- glassy GeSe, reaction Ge-Ge + HF → Ge-F + H-Ge of one molecule with one Ge-Ge bond, local geometry of one site picked for a low-lying saddle point: 2.59 Å bond from the attacked Ge (bound to 2 Se, 1 Ge) to the leaving Ge (bound to 3 Se, 1 Ge, angles to the bond 107°, 116° and 122°): transition-state theory on r2SCAN+rVV10 (remark: not checked against measurements; a learned potential made the glass; no tunnelling or back reaction) common logarithm of the preexponential factor A in s⁻¹ (T = 25 °C, zero-point contribution included) 13.7, log10(k/s⁻¹) at 400 °C, with the molecule already next to the bond 8.6, log10 of the rate in s⁻¹, normalized per bond, at the equilibrium gas loading for 1 bar and 400 °C 2.7, common logarithm of the preexponential factor A in s⁻¹ (T = 400 °C, zero-point contribution included) 13.8, log10(k/s⁻¹) at 900 °C, with the molecule already next to the bond 10.8, log10 of the rate in s⁻¹, normalized per bond, at the equilibrium gas loading for 1 bar and 900 °C 4.7